Rb₂TiWN₄ [I4̄], (001) biaxial strain, ε = +1%; SCAN+rVV10; effective mass of electrons 0.54 mₑ
C6Cl2N2S4 [P21/c], at 4 GPa; rVV10; effective mass of electrons 0.93 mₑ
Cs₂NaP [P6₃/mmc]; LDA (remark: doubtful: it relaxed to a cell whose proportions differ from the given one's by over 8%); effective mass of electrons 0.18 mₑ
Cs₂CaZn₂S₄ [C2/m], +2% strain applied along the [010] axis; PBEsol (remark: doubtful); effective mass of electrons 0.29 mₑ
CuNCO [Cm], +2.4% strain applied along the [010] axis; r²SCAN+rVV10; effective mass of electrons 1.33 mₑ
Na₄TeO₅ [I4]; EV93; effective mass of electrons 0.54 mₑ
SrPbF₆ [R3̄]; r²SCAN+D3(BJ); effective mass of electrons 0.73 mₑ
ordered Ba₀.₂₅Sr₀.₇₅ZrO₃ [P4̄2m], (001) biaxial strain, ε = -0.5%; PBEsol; effective mass of electrons 0.69 mₑ
ScSbIn2O6 [R3]; r2SCAN; effective mass of electrons 0.65 mₑ
ordered BeS₀.₅Te₀.₅ [Pmc2₁]; r²SCAN-L (remark: doubtful); effective mass of electrons 0.40 mₑ
CsKPH₅ [Cm]; optB88-vdW (remark: doubtful); effective mass of electrons 0.85 mₑ
KO₂I [C2/c]; r2SCAN; effective mass of electrons 0.93 mₑ
C₁₆H₃₀Si₂ [P1̄], 1.5 GPa; r²SCAN+D3(BJ) (remark: doubtful); effective mass of electrons 4.19 mₑ
ZnNi2Br6 [P-31m]; SCAN (remark: doubtful); effective mass of electrons 1.80 mₑ
AsFBr₂ [Cm]; HSE06+D3(BJ) (remark: doubtful: it relaxed to a cell whose proportions differ from the given one's by over 8%); effective mass of electrons 0.85 mₑ
KAlTe₂ [P4₂/m], (001) biaxial strain, ε = +1.5%; mBJ; effective mass of electrons 1.20 mₑ
MgBeZn₄S₆ [Cm]; r2SCAN; effective mass of electrons 0.25 mₑ
SiGe₁₁ [C222]; PBEsol (remark: doubtful: the gap is so narrow that the bands may be inverted); effective mass of electrons 0.01 mₑ
PdGeS₂Se [C2/m]; revTPSS; effective mass of electrons 0.39 mₑ
BaSr₂AlO₄F [I4/mcm], (110) biaxial strain, ε = -2.4%; HSE06; effective mass of electrons 1.09 mₑ
Pb₂Zn₅S₇ [R3m]; PBEsol (remark: doubtful: the gap is so narrow that the bands may be inverted); effective mass of electrons 0.97 mₑ
HfO3 [Cmcm]; r2SCAN; effective mass of electrons 0.96 mₑ
BaAl₂Ga₂O₇ [P6₃/m], 4.5 GPa; r²SCAN+rVV10+SOC; effective mass of electrons 0.40 mₑ
FrK₂NbO₄ [I4̄2m], [110]–[001] shear strain: +4.5%; HSE06; effective mass of electrons 0.51 mₑ